In5NAs4 (I4/mmm) / PET-OMat-S (machine-learned potential) / elastic tensor component C44: 16.63 GPa / ν (Hill average): 0.321 / polycrystalline longitudinal elastic wave velocity v_l: 3.561 km s⁻¹ / isotropic aggregate V_S: 1.829 km s⁻¹ / elastic-constant Debye temperature T_D: 217.5 K
Ga₂Se₃ (P6₁) / evGW@r2SCAN / calculated energy gap: 2.54 eV; vs expt.: Ga2Se3 (phase not stated): band gap = 1.9 eV
In₄SnSe₄ (Pa3̄) / PET-MAD-S 1.6 (machine-learned potential) / V/N: 29.9 Å³/atom
CSe₂ (P4₂/mnm) / r2SCAN+D3(BJ) / calculated energy gap: 2.47 eV
V₂GaC MAX phase, -1.2% biaxial strain in the (10-10) plane / HSEsol / V/N: 11.1 Å³/atom
Rb₂AgBiF₆ (Fm3̄m) / DD-r2SCANH / optical absorption threshold at 10 per micron: 6.866 eV / 589 nm reflectivity: 4.140 % / optical constant n at 589 nm: 1.511 / extinction coefficient at 589 nm: 0.000 / optical constant n at 193 nm: 1.780 / extinction coefficient at 193 nm: 0.000
B2 NiTi (Pm3̄m), at 16 GPa / TPSS / 589 nm reflectivity: 29.28 % / optical constant n at 589 nm: 2.476 / extinction coefficient at 589 nm: 1.386 / optical constant n at 193 nm: 0.712 / extinction coefficient at 193 nm: 2.338
Mo₂FeGaN (P4/mmm), on the lattice of Cr2FeGaN / r²SCAN / ν (Hill average): 0.287 / polycrystalline longitudinal elastic wave velocity v_l: 7.117 km s⁻¹ / isotropic aggregate V_S: 3.888 km s⁻¹ / elastic-constant Debye temperature T_D: 561.1 K
FePd₄Ni₄ (I4/mmm) / r²SCAN / mean density of states in a window of roughly ±0.2 eV centred on E_F: 0.777 states/eV per atom / spin polarization near the Fermi level: -67.31 % / largest local spin magnetic moment μ_spin: 3.352 Bohr magnetons
RhCo5 (P-62m) / LDA / total magnetic moment per atom: 1.46 μB/atom
V2Fe3Co (P63/mmc) / GGA-PBEsol / V/N: 11.1 Å³/atom
COS (R3m), +2% biaxial strain in the (10-10) plane / r2SCAN+D3(BJ) / strain energy E_s: 0.894 meV/atom / half-trace of the in-plane stress tensor (compression negative): 0.311 GPa